Computed values

With r2SCAN+U, we obtain for As1 Li2 Ni3 O8 in R-3 an rms displacement of O along c at 298 K of 0.068 Å and an O RMS displacement ⊥ c at 298 K of 0.069 Å.
Calculations on CrSb3(PO4)6 in R3 with r2SCAN+U yield an rms displacement of Cr along c at 298 K of 0.069 Å, a Cr RMS displacement ⊥ c at 298 K of 0.064 Å, an rms displacement of Sb along c at 298 K of 0.060 Å, a Sb RMS displacement ⊥ c at 298 K of 0.060 Å, an rms displacement of P along c at 298 K of 0.070 Å and a P RMS displacement ⊥ c at 298 K of 0.064 Å.
Calculations on O4 Sb1 Sc1 in P21/c with r2SCAN meta-GGA yield a r.m.s. amplitude of vibration of oxygen parallel to the a axis at 298 K of 0.073 Å, a root-mean-square displacement of oxygen atoms along b at 298 K of 0.078 Å and an rms displacement of O along c at 298 K of 0.074 Å.
With r2SCAN meta-GGA, we obtain for Ag2 F8 Pd1 Ru1 in P-1 a r.m.s. amplitude of vibration of silver parallel to the a axis at 298 K of 0.168 Å, a root-mean-square displacement of silver atoms along b at 298 K of 0.149 Å, an rms displacement of Ag along c at 298 K of 0.152 Å, a r.m.s. amplitude of vibration of palladium parallel to the a axis at 298 K of 0.149 Å, a root-mean-square displacement of palladium atoms along b at 298 K of 0.145 Å and an rms displacement of Pd along c at 298 K of 0.103 Å.
Calculations on Ba12 Cl5 F19 in P-62m with r2SCAN meta-GGA yield an rms displacement of Ba along c at 298 K of 0.101 Å, a Ba RMS displacement ⊥ c at 298 K of 0.100 Å, an rms displacement of Cl along c at 298 K of 0.118 Å, a Cl RMS displacement ⊥ c at 298 K of 0.128 Å, an rms displacement of F along c at 298 K of 0.139 Å and a F RMS displacement ⊥ c at 298 K of 0.130 Å.
With r2SCAN+rVV10, we obtain for Ba2 Hg1 S3 in Pnma a r.m.s. amplitude of vibration of sulfur parallel to the a axis at 298 K of 0.105 Å, a root-mean-square displacement of sulfur atoms along b at 298 K of 0.104 Å and an rms displacement of S along c at 298 K of 0.109 Å.
Calculations on L-antimony(III) oxyfluoride with r2SCAN+rVV10 yield a r.m.s. amplitude of vibration of fluorine parallel to the a axis at 298 K of 0.129 Å, a root-mean-square displacement of fluorine atoms along b at 298 K of 0.148 Å and an rms displacement of F along c at 298 K of 0.186 Å.
With r2SCAN+U, we obtain for Cs1 F4 V1 in P2/c a r.m.s. amplitude of vibration of fluorine parallel to the a axis at 298 K of 0.130 Å, a root-mean-square displacement of fluorine atoms along b at 298 K of 0.139 Å and an rms displacement of F along c at 298 K of 0.133 Å.